DFT results

Calculations on a surface Hf atom (bonded to 6 O, and to O of the adsorbate; 1.2 Å below the adsorbate-free surface's top heavy atom) beside reacted tBuOH (split into C4H9O (on Hf) and H (on O)) on bare m-HfO2(-111) surface (coverage 0.76 per nm²) with PBEsol ΔSCF on r2SCAN+rVV10 geometries (remark: its lab check passed, but had no case like this; other products may be lower; less sure for a transition metal in a compound) yield a ΔEB(Hf 4f7/2) relative to the substrate line of -0.37 eV.